Compound, Space group, Method, Remark, Heat of formation [eV/atom], lab value
Rb3TaSeTe3, #160, HSE06, -, -1.00, -
Zr4Ta4TeSe3, #107, r2SCAN+D3(BJ), -, -0.84, -
Sc2PdSi2, #12, r2SCAN+rVV10, doubtful: it includes the strain energy of another functional's geometry, -0.97, -
PbMn2SeTe2, #156, r2SCAN, not the ground state, -0.52, -
C3H6Te, #14, OFR2, doubtful: it includes the strain energy of another functional's geometry, 0.05, -
Fe3Co2, #164, RPA@PBEsol, doubtful: it includes the strain energy of another functional's geometry, 0.24, -
ZrMo2Se8, P-3m1, TPSS, doubtful: it includes the strain energy of another functional's geometry, -0.26, -
Ag2CuPS4, #40, MACE-MPA-0 (machine-learned potential), -, -0.21, -
Ni3AgCuIn3, Pmm2, SevenNet-0 (machine-learned potential), doubtful: it relaxed to a cell whose proportions differ from the given one's by over 8%, 0.02, -
Ba4Zn6TlCdSn8, I-42m, PBEsol, -, -0.43, -
TaFe4Au, F-43m, vdW-DF-C09, doubtful: it includes the strain energy of another functional's geometry, -0.14, -
SnPd2SbBi2, #8, PET-MAD-S 1.6 (machine-learned potential), doubtful: it relaxed to a cell whose proportions differ from the given one's by over 8%, -0.23, -
La2PdAs2, P63/mmc, optB88-vdW, doubtful: it includes the strain energy of another functional's geometry, -1.40, -
HgTa2O6, #136, LDA, doubtful: it includes the strain energy of another functional's geometry, -2.60, -
V2WC2, Cmc21, r2SCAN, -, -0.41, -
MgHg2S2Se, #107, r2SCAN, doubtful, -0.54, -
MgAs2O6, #162, PBEsol+D3(BJ), doubtful: it includes the strain energy of another functional's geometry, -1.71, -
CrMoO6, #123, r2SCAN, -, -1.55, -
GeSe, #194, rev-vdW-DF2, -, -0.17, GeSe (Pnma): formation enthalpy = -50.3 kJ/mol (298.15 K)
NiGe2, I4/mmm, PBEsol, -, 0.09, -
TaIrCoCu, #216, HSE06, doubtful: it includes the strain energy of another functional's geometry, -0.19, -
K7AgO4, Imm2, PBEsol, -, -0.92, -
PbB2O3F2, #157, LDA, doubtful: it includes the strain energy of another functional's geometry, -2.69, -
Rb2SrSn2Te4, #12, MACE-MPA-0 (machine-learned potential), -, -0.91, -